First-principles data

We ran r2SCAN meta-GGA on the Σ59 (553)[1-10] symmetric tilt grain boundary in diamond-cubic C (remark: from thin grains and few k-points, so it can be tenths of an eV off) and found that its highest occupied level relative to the bulk valence band maximum is -0.24 eV and its lowest empty level relative to the bulk conduction band minimum is -0.17 eV.
When an isolated pair of neutral Rb and Re atoms (lowest electronic state found, relative to the separate atoms) is calculated with scalar-relativistic MP2 (remark: not checked against measurements; lacks spin-orbit coupling, which matters here), the interaction energy (1.8 Å apart) is 7.943 eV, the interaction energy (2.2 Å apart) is 2.387 eV and the interaction energy (2.4 Å apart) is 1.483 eV.
We ran DLPNO-CCSD(T)/CBS//B3LYP-D4 plus ωB97M-V/SMD solvation on the aqueous cleavage of the Si-Si bond of SiH2(OH)-SiH2PH2 (a cluster model of phosphorus-doped silicon) by HF2⁻ (3 additional explicit H₂O, etchant at 1 mol L⁻¹, associative reaction path) (remark: this method missed its lab check) and found that its Gibbs energy barrier at 25 °C (largest rise from the reactants or any minimum reached first) is 76.0 kJ/mol and its log10 of the Eyring rate per bond in s⁻¹ (25 °C, 1 mol/L of etchant) is -0.5.
When the reaction Si2H6(g) + H* → Si2H5* + H2(g) (exchange with a surface group; the molecule's Si atom gives one of its own H atoms to the leaving group, and takes the surface's) at a surface Si atom on hydrogen-covered silicon (110) surface (1.25 nm² supercell) is calculated with rev-vdW-DF2//r²SCAN+rVV10 (remark: not checked against measurements), the activation barrier (from the adsorbed state) is 2.02 eV, the transition-state energy (relative to the separated reactants) is 1.78 eV, the reverse barrier (from the adsorbed products) is 2.10 eV and the overall barrier (largest rise from any state to a later one, desorption included) is 2.02 eV.
When Bi single atom + 2 V_S (adjacent, both top layer) in free-standing 1H-WS2 monolayer is calculated with r²SCAN+rVV10 (remark: not checked against measurements), the barrier to pass through the sheet from where it lands (from above) is 7.89 eV and the barrier to pass through the sheet from where it lands (from below) is 5.41 eV.
We ran RPBE on Heusler MgNi2In in Fm-3m (remark: not checked against measurements) and found that its Fermi surface area summed over both spins is 38.8 Å⁻², its mean Fermi velocity is 6.32 ×10⁵ m/s and its density of states at the Fermi level is 0.610 states/(eV atom).
We ran HSE06 + transition-state theory with r²SCAN prefactors on H at an interstitial site in amorphous In-Ga oxide (In:Ga = 1:1 at. ratio) (realization no. 8 of the 180-atom cell) (remark: a learned potential made the glass; the activation energy is too high, to judge by measurements) and found that its log10 of the defect's diffusivity in cm²/s (charge +1, at 100 °C) is -21.5, its log10 of the defect's diffusivity in cm²/s (charge +1, at 200 °C) is -17.0, its log10 of the defect's diffusivity in cm²/s (charge +1, at 300 °C) is -14.2 and its log10 of the defect's diffusivity in cm²/s (charge +1, at 400 °C) is -12.1.
When an H atom (of a hydroxyl; nearest O at 0.976 and 2.23 Å; its O has Ga at 1.96 Å (which has 5 O), In at 2.37 Å (5 O), In at 2.40 Å (6 O)) at interstitial H (charge +1; as a hydroxyl; nearest metals Ga at 2.4 Å, In at 2.6 Å, In at 2.7 Å, In at 3.0 Å and Ga at 3.3 Å) in amorphous InGaZnO_x (In/Ga/Zn molar ratio 2/2/1) is calculated with r2SCAN meta-GGA (remark: such values missed their lab check, which had only other elements; a learned potential made the glass; includes a lasting rearrangement of the glass), the quadrupole coupling C_Q of ²H is 0.266 MHz and the field-gradient asymmetry η is 0.05.
When bis(ethylcyclopentadienyl)ruthenium adsorbed on a full inhibitor layer of acetylacetone (enol) (bound by Hacac + OH* → C5H7O2* + H2O; 3.0 per nm²), less one molecule per cell, on hydroxylated (-111) surface of monoclinic ZrO2, with 4.5 bridging OH groups per nm² (surface cell area 1.33 nm²) is calculated with optB88-vdW//r²SCAN+rVV10 (remark: not checked against measurements; the reference layer relaxed to a lower form), the molecular adsorption energy (negative if bound) is -1.13 eV.
We ran RPBE + transition-state theory with a kT/h prefactor on a Si dangling bond (backed by three O) near the interface of SiO2 on Si0.75Ge0.25(001) strained to Si (3.6 Å into the amorphous SiO2 from interface 2, total charge 0, reaction: Si-F + H2O → Si-OH + HF) (remark: one path at one site in one model; not checked against measurements) and found that its log10 of the zero-point-corrected forward rate per second (at 125 °C) is -1.0 and its log10 of the zero-point-corrected forward rate per second (at 400 °C) is 4.9.
We ran r²SCAN with HSE06 band edges on substitutional Ir on the In site in ZnInGaO4 in R3m (remark: spin-orbit coupling matters here, and is left out; less sure for a partly filled d or f shell; the carriers may be the host's own; a charge may not be stable; the host's gap may be too narrow) and found that its transition level above valence band (+3/+2) is 0.34 eV and its transition level below conduction band (+3/+2) is 2.69 eV.
When Cr at an interstitial site in sinoite (Si2ON2) is calculated with r²SCAN with HSE06 band edges (remark: a lower state may be missing; less sure for a partly filled d or f shell; an unsure finite-size correction; the host's gap may be too narrow), the transition level above valence band (+2/+1) is 2.16 eV, the transition level below conduction band (+2/+1) is 4.46 eV, the transition level above valence band (-2/-3) is 6.23 eV and the transition level below conduction band (-2/-3) is 0.39 eV.